First-principles data

PET-MAD-S 1.6 (machine-learned potential) run on Cs2Pb2Cl3I3 (P-4m2), at 6 GPa finished: volume = 36 Å^3/atom
PET-OMat-S+D3(BJ) (machine-learned potential) run on HfZrS₄ (#164) finished: elastic stiffness constant C44 = 14.29 GPa, Poisson's ratio (Voigt–Reuss–Hill average) = 0.222
LDA run on Ti₂Cl₃Br₃, atomically thin sheet finished: lowest optical phonon frequency at Γ (imaginary shown as negative) = -48.37 1/cm
WC run on Sr₃O₂Se (#164) finished: volume = 21 Å^3/atom